We ran Boltzmann equation in the hybrid HSE06, with Co's mass set to 27 on cobalt aluminum oxide (Co₃AlO₆) (R3) (temperature: 300, mass of: Co, mass: 27.0) and found that its average lattice thermal conductivity at 300 K from the Boltzmann transport equation (HSE06, mass of one element changed) is 77.91 W/(m K), its lattice thermal conductivity along the most conductive direction at 300 K from the Boltzmann transport equation (HSE06, atomic mass of one element changed) is 85.59 W/(m K), its smallest principal value of the HSE06 BTE lattice thermal conductivity tensor at 300 K with the mass of one element artificially altered is 74.07 W/(m K), its κph along the most conductive direction divided by κph along the least conductive at 300 K (Peierls–Boltzmann equation, HSE06, one element's mass artificially changed) is 1.16, its mean lattice thermal conductivity κl at 300 K from HSE06 Boltzmann transport, with all elements monoisotopic and one assigned a different mass is 78.11 W/(m K) and its phonon ⟨Γ/ω⟩ at 300 K (HSE06, BTE, modified mass for one element) is 0.25 %.
When a (0 1 0)-oriented CaBiAlTiO₆ surface (Pc) is calculated with r2SCAN, the E_surf is 1.1 J m⁻².
We ran r2SCAN on TlLa₂NbMo₂O₁₂ (P1̄) and found that its crystallographic density Dx is 5.82 g cm⁻³, its energy relative to competing phases is 4 meV atom⁻¹ and its atomization energy per atom is 6.20 eV/atom.
When nickel aluminum silicide (NiAlSi) (F4̄3m) is calculated with PBEsol, the electrical resistivity of a square nanowire 8 nm wide at 300 K is 15.3 uOhm cm.
When ScHfTa₂Nb₂O₃N₇ (Cm) is calculated with r2SCAN, the crystallographic density Dx is 7.28 g cm⁻³, the energy relative to competing phases is 39 meV atom⁻¹ and the atomization energy per atom is 7.02 eV/atom.
When Tb₂MgNi₆Al₇Si₂ (Cmmm) is calculated with PBEsol (remark: 4f moments left out), the magnetization M is 0.0 μB per atom.
When cesium cadmium phosphide (CsCdP) (Cmce) is calculated with r2SCAN+rVV10, the crystallographic density Dx is 4.53 g cm⁻³, the energy relative to competing phases is 48 meV atom⁻¹ and the atomization energy per atom is 2.33 eV/atom.
When Ni₂(AsO₄)F (Pnnm) is calculated with r2SCAN+U, the magnetization M is 0.0 μB per atom.
When SrTa3O8 (Amm2) is calculated with r2SCAN, the modulus of rigidity (G) is 95 GPa and the Young's modulus of elasticity is 247 GPa.
We ran r2SCAN+U on Tl2VO3 (P21/m) and found that its modulus of rigidity (G) is 14 GPa and its Young's modulus of elasticity is 37 GPa.
We ran r2SCAN on 4H-SiC (temperature: 300, grain: 20) and found that its r2SCAN-BTE phonon thermal conductivity at 300 K, maximised over all directions is 429.51 W/(m K), its κL (avg., isotopically pure, 300 K, r2SCAN-BTE) is 451.39 W/(m K), its four-phonon scattering rate of heat-carrying phonons normalized to their total rate at 300 K (Boltzmann equation, r2SCAN functional) is 1.1 %, its mean free path above which phonons carry half of the heat at 300 K (Boltzmann transport, r²SCAN) is 729.6 nm, its lattice thermal conductivity κa at 300 K from r2SCAN BTE calculations is 429.51 W/(m K) and its phonon thermal conductivity along b at 300 K from r²SCAN Boltzmann transport calculations is 429.51 W/(m K). In the lab, it shows a thermal conductivity of 4.8 W/(cm K) (4H, single crystal, 5e+15 carriers per cm³, in the basal plane, 298 K, n-type, steady-state temperature difference).
When a (011̄3)-oriented Li₅BaYCdBi₂Sb₂ surface (P3m1) is calculated with r2SCAN, the E_surf is 0.5 J m⁻².
We ran Boltzmann equation in r2SCAN+U on NbV3O8 (Cm) and found that its coherence fraction κC/κL at 300 K (r2SCAN+U, BTE) is 6.27 % and its average phonon linewidth-to-frequency ratio at 300 K from the Boltzmann transport equation with r2SCAN+U is 2.12 %.
We ran r2SCAN+rVV10 on Se₈S (C2) and found that its modulus of rigidity (G) is 11 GPa and its Young's modulus of elasticity is 27 GPa.
We ran r2SCAN on the (0001) surface of Li3BO (R-3m) and found that its E_surf is 0.2 J m⁻².
We ran r2SCAN+U on ytterbium copper oxide (YbCuO₂) (R3̄m) and found that its crystallographic density Dx is 7.59 g cm⁻³.
We ran r2SCAN+rVV10 on Ag₃Au₃Ge₁₀P₁₂ (R3m) and found that its atomic volume is 19 Å³/atom.
When manganese cobalt ruthenium antimonide (MnCoRuSb) (F4̄3m) is calculated with r2SCAN, the magnetization M is 1.3 μB per atom.
We ran r2SCAN on Ra₂HgSn intermetallic (Amm2) and found that its crystallographic density Dx is 7.53 g cm⁻³, its energy relative to competing phases is 69 meV atom⁻¹, its atomization energy per atom is 2.23 eV/atom and its density of states at the Fermi level is 0.65 per eV per atom.
We ran r2SCAN+rVV10 on luzonite-type In₀.₂₅Ga₀.₇₅N and found that its magnetization M is 0.0 μB per atom.
When rhenium aluminum silicide (ReAlSi) (I4mm) is calculated with HSE06, the atomic volume is 13 Å³/atom.
When potassium sodium lithium arsenide (KNaLiAs) (R3m) is calculated with r2SCAN, the E_f is -0.6 eV/atom.
When copper palladium oxide (Cu₃PdO₄) (Cmmm) (temperature: 300) is calculated with r2SCAN+U (remark: without scattering by spins), the lattice thermal conductivity along the most conductive direction at 300 K (BTE, r2SCAN+U) is 73.49 W/(m K), the average lattice thermal conductivity of the isotopically pure crystal at 300 K (BTE, r2SCAN+U) is 59.05 W/(m K), the BTE-calculated LTC along the a axis at 300 K using r2SCAN+U is 73.49 W/(m K), the lattice contribution to the thermal conductivity along b at 300 K (Peierls–Boltzmann equation, r2SCAN with a Hubbard U correction) is 53.55 W/(m K) and the c-axis lattice thermal conductivity at 300 K from the Boltzmann transport equation with r2SCAN+U is 42.00 W/(m K).
We ran r2SCAN+rVV10, for the best-conducting or the mean polarisation on indium tin bismuth antimonide (InSn₄Bi₄Sb₃) (P3m1) (remark: above a zero of ε1 at 0.44 eV that is too damped to count) and found that its lowest plasmon energy (best-conducting or mean polarization) is 14.21 eV.
We ran r2SCAN+rVV10 on palladium copper hydride (Pd₄Cu₃H₃) (I4mm) and found that its bulk modulus B is 178 GPa.
When a (1 0 0)-oriented KSbP₂S₆ surface (P1) is calculated with r2SCAN, the E_surf is 0.1 J m⁻².
We ran r2SCAN+rVV10 on LiZnTiWO₆ (R3) and found that its atomic volume is 10 Å³/atom.
We ran r2SCAN+rVV10 on cesium rubidium indium antimonide (CsRbInSb₂) (Cmcm) and found that its atomic volume is 42 Å³/atom.
When LiTa₂Co₂CuAl₂ (R3m) is calculated with r2SCAN, the crystallographic density Dx is 9.61 g cm⁻³ and the atomization energy per atom is 5.02 eV/atom.
When Ba2CoReO6 (Fm-3m) is calculated with r2SCAN, the saturation magnetization is 0.00 T.
When Ba₉Bi₄C₆H₆Te₄I₅F₁₇ (P3) is calculated with r2SCAN with spin-orbit coupling, the VB-edge spin splitting Δv from r2SCAN is 0.000 meV, the coefficient of the k-linear term in the valence-band-edge spin splitting calculated with r2SCAN is 0.00 eV Å, the r2SCAN Rashba fraction of the VBM spin texture is 0.00 %, the conduction-band-edge spin splitting calculated with r²SCAN is 243 meV and the coefficient of the k-linear term in the conduction-band-edge spin splitting calculated with r2SCAN is 2.38 eV Å.
When Y₂O(TeO₃)₂ (P4₂/ncm) is calculated with r2SCAN, the E_f is -2.4 eV/atom.